the second intermediate in the aqueous cleavage of the Ga-N bond of Ga(OH)2(H2O)-NHGa(OH)2(H2O) (a cluster model of GaN) by two HF, 3 further explicit waters, etchant at 1 mol/L, its parts already together, a path on which the metal first binds the new group; at this point: with the bond whole and a new group other than water on the metal | B3LYP-D4/C-PCM | Ga-N distance (bond to the leaving group): 2.037 Å
gas-phase formation of Ga(NH2NH)(CH3)2 and CH4 from Ga(CH3)3 and N2H4 by protonolysis | ωB97X-D3(BJ) | Ga-N distance (new bond in the first product): 1.83 Å | Ga-N Mayer bond order (new bond in the first product): 1.14 | Hirshfeld charge on the Ga in the first product: 0.51 e | H-C distance (new bond in the second product): 1.10 Å | H-C Mayer bond order (new bond in the second product): 1.00
second saddle point along the reaction path for Ga–N bond rupture by H3PO4 in water-solvated Ga(OH)2(H2O)-NHGa(OH)2(H2O) (cluster model for GaN), 3 further explicit waters, etchant at 1 mol/L, a path on which the metal first binds the new group; at this point: Ga-N breaks and H transfer | B3LYP-D4/C-PCM | Ga-N distance (bond to the leaving group): 3.117 Å | magnitude of the imaginary frequency: 75 cm-1
first transition state in the aqueous cleavage of the Ga-N bond of Ga(OH)2(H2O)-NHGa(OH)2(H2O) (a cluster model of GaN) by two HF, 3 further explicit waters, etchant at 1 mol/L, its parts already together, a path on which the metal first binds the new group; at this point: Ga-F forms and H transfer | B3LYP-D4/C-PCM | Ga-N distance (bond to the leaving group): 1.974 Å | magnitude of the imaginary frequency: 124 cm-1 | Ga-F distance (forming bond): 2.487 Å | angle between the forming bond and the bond to the leaving group: 79 degrees
gaseous Ga(NH2)3⁻, doublet, anion of: triamidogallium | ωB97X-D3(BJ) (remark: the ion is at best metastable) | Ga-N distance (center to ligand): 1.925 Å | N-Ga-N angle: 110 degrees
aqueous GaCl2(H2O)-NH2, before any attack on the bond shown by the dash, its lowest tautomer has a proton moved | B3LYP-D4/C-PCM | Ga-N distance (bond to the leaving group): 1.997 Å
gaseous Ga(NCO)2⁺, singlet, cation of: bis(isocyanato)gallium | ωB97X-D3(BJ) | Ga-N distance (center to ligand): 1.719 Å | N-Ga-N angle: 169 degrees
Ga-N scission intermediate (GaN model cluster: GaCl2(H2O)-NH2, etchant: HCl, solvent: water), 3 further explicit waters, etchant at 1 mol/L, its parts already together, a path on which the metal first binds the new group; at this point: with the bond whole and a new group other than water on the metal | B3LYP-D4/C-PCM | Ga-N distance (bond to the leaving group): 1.980 Å
first activated complex formed as H2SO4 splits the gallium–nitrogen bond of Ga(OH)2(H2O)-NHGa(OH)2(H2O) (a cluster mimicking GaN) in aqueous solution, 3 further explicit waters, etchant at 1 mol/L, its parts already together, a path on which the metal first binds the new group; at this point: Ga-O forms and H transfer | B3LYP-D4/C-PCM (remark: the vibrations don't confirm a saddle) | Ga-N distance (bond to the leaving group): 1.963 Å | magnitude of the imaginary frequency: 22 cm-1 | Ga-O distance (forming bond): 3.014 Å | angle between the forming bond and the bond to the leaving group: 68 degrees
gaseous Ga(NEt2)2⁻, singlet, anion of: bis(diethylamido)gallium | ωB97X-D3(BJ) | Ga-N distance (center to ligand): 1.975 Å | N-Ga-N angle: 98 degrees
first transition state for cleavage of the Ga–N bond in the GaN cluster model Ga(OH)2(H2O)-NHGa(OH)2(H2O) by H2PO4⁻ in aqueous solution, 3 further explicit waters, etchant at 1 mol/L, a path on which the metal first binds the new group; at this point: Ga-O forms | B3LYP-D4/C-PCM | Ga-N distance (bond to the leaving group): 1.955 Å | magnitude of the imaginary frequency: 58 cm-1 | Ga-O distance (forming bond): 2.719 Å | angle between the forming bond and the bond to the leaving group: 75 degrees
second saddle point along the reaction path for Ga–N bond rupture by HCl in water-solvated GaCl2(H2O)-NH2 (cluster model for GaN), 3 further explicit waters, etchant at 1 mol/L, its parts already together, a path on which the metal first binds the new group; at this point: Ga-N breaks and H transfer | B3LYP-D4/C-PCM | Ga-N distance (bond to the leaving group): 2.838 Å | magnitude of the imaginary frequency: 155 cm-1
gaseous Ga(NCO), name: (isocyanato)gallium | ωB97X-D3(BJ) | Ga-N distance: 1.893 Å
the second transition state in the aqueous cleavage of the Ga-N bond of [Ga(OH)3-NH2]⁻ (a cluster model of GaN in an alkali) by HF with H3O⁺, 3 further explicit waters, etchant at 1 mol/L, its parts already together, a path on which the metal first binds the new group; at this point: Ga-N breaks | B3LYP-D4/C-PCM | Ga-N distance (bond to the leaving group): 2.950 Å | magnitude of the imaginary frequency: 144 cm-1
second transition state in the aqueous cleavage of the Ga-N bond of [Ga(OH)3-NH2]⁻ (a cluster model of GaN in an alkali) by H3PO4, 3 further explicit waters, etchant at 1 mol/L, a path on which the metal first binds the new group; at this point: Ga-N breaks | B3LYP-D4/C-PCM | Ga-N distance (bond to the leaving group): 2.987 Å | magnitude of the imaginary frequency: 127 cm-1
second transition state in the aqueous cleavage of the Ga-N bond of Ga(OH)2(H2O)-NHGa(OH)2(H2O) (a cluster model of GaN) by HF2⁻ with NH4⁺, 3 further explicit waters, etchant at 1 mol/L, its parts already together, a path on which the metal first binds the new group; at this point: Ga-F forms | B3LYP-D4/C-PCM | Ga-N distance (bond to the leaving group): 1.950 Å | magnitude of the imaginary frequency: 94 cm-1 | Ga-F distance (forming bond): 2.800 Å | angle between the forming bond and the bond to the leaving group: 84 degrees
the first transition state in the aqueous cleavage of the Ga-N bond of [Ga(OH)3-NH2]⁻ (a cluster model of GaN in an alkali) by HF, 3 further explicit waters, etchant at 1 mol/L, a path on which the metal first binds the new group; at this point: Ga-F forms | B3LYP-D4/C-PCM | Ga-N distance (bond to the leaving group): 2.039 Å | magnitude of the imaginary frequency: 94 cm-1 | Ga-F distance (forming bond): 2.698 Å | angle between the forming bond and the bond to the leaving group: 170 degrees
gaseous Ga(NMe2)3⁻, doublet, anion of: tris(dimethylamido)gallium | ωB97X-D3(BJ) | Ga-N distance (center to ligand): 1.929 Å | N-Ga-N angle: 107 degrees
the transition state in the aqueous cleavage of the Ga-N bond of Ga(OH)2(H2O)-NH2 (a cluster model of GaN) by acid hydrolysis with H3O⁺, 3 further explicit waters, etchant at 1 mol/L, hydrolysis; at this point: Ga-N breaks and H transfer | B3LYP-D4/C-PCM | Ga-N distance (bond to the leaving group): 2.883 Å | magnitude of the imaginary frequency: 194 cm-1
TS2 (aqueous Ga–N cleavage by HF2⁻, Ga(OH)2(H2O)-NHGa(OH)2(H2O) cluster model of GaN), 3 further explicit waters, etchant at 1 mol/L, a path on which the metal first binds the new group; at this point: Ga-F forms and 2 H transfers | B3LYP-D4/C-PCM | Ga-N distance (bond to the leaving group): 1.960 Å | magnitude of the imaginary frequency: 106 cm-1 | Ga-F distance (forming bond): 2.547 Å | angle between the forming bond and the bond to the leaving group: 80 degrees
gaseous Ga(NMe2)3 | PBE0-D3(BJ) | Ga-N distance (centre to ligand): 1.815 Å | intrinsic atomic orbital charge on the central Ga: 0.94 e | Bader charge on the central Ga: 1.67 e
the transition state in the aqueous cleavage of the Ga-N bond of Ga(OH)2(H2O)-NH2 (a cluster model of GaN) by water, 3 further explicit waters, in pure water, hydrolysis; at this point: Ga-N breaks | B3LYP-D4/C-PCM | Ga-N distance (bond to the leaving group): 3.038 Å | magnitude of the imaginary frequency: 136 cm-1
second saddle point along the reaction path for Ga–N bond rupture by H3PO4 in water-solvated Ga(OH)2(H2O)-NH2 (cluster model for GaN), 3 further explicit waters, etchant at 1 mol/L, a path on which the metal first binds the new group; at this point: Ga-N breaks | B3LYP-D4/C-PCM | Ga-N distance (bond to the leaving group): 2.948 Å | magnitude of the imaginary frequency: 146 cm-1
second saddle point along the reaction path for Ga–N bond rupture by H2SO4 in water-solvated Ga(OH)2(H2O)-NHGa(OH)2(H2O) (cluster model for GaN), 3 further explicit waters, etchant at 1 mol/L, its parts already together, a path on which the metal first binds the new group; at this point: Ga-N breaks | B3LYP-D4/C-PCM | Ga-N distance (bond to the leaving group): 3.109 Å | magnitude of the imaginary frequency: 87 cm-1
gaseous Ga(guan), guan: N,N'-diisopropyl-2-dimethylamidoguanidinato | PBE0-D3(BJ) | Ga-N distance (centre to ligand): 2.114 Å | intrinsic atomic orbital charge on the central Ga: 0.25 e | Bader charge on the central Ga: 0.61 e